DFT results

With r2SCAN+rVV10, we obtain for a metal–ferroelectric–metal stack (P4mm PbZr0.5Ti0.5O3 (001) film, IrAl (001) electrodes with Ir termination, short-circuited) (16 cation planes thick, ending in (Zr,Ti)O2 below and PbO above, ordered alloy, CsCl-type IrAl strained to fit the film, abrupt single-domain model, polarized away from the top interface, planes counted from the interface that the polarization points away from) (remark: not checked against measurements; the electrode is strained by up to 5.7%) a layer-resolved out-of-plane cation–anion polar shift (cation layer 1) of 0.44 angstrom, a layer-resolved out-of-plane cation–anion polar shift (cation layer 2) of 0.26 angstrom, a layer-resolved out-of-plane cation–anion polar shift (cation layer 3) of 0.39 angstrom, a layer-resolved out-of-plane cation–anion polar shift (cation layer 4) of 0.30 angstrom, a layer-resolved out-of-plane cation–anion polar shift (cation layer 5) of 0.40 angstrom and a layer-resolved out-of-plane cation–anion polar shift (cation layer 6) of 0.30 angstrom.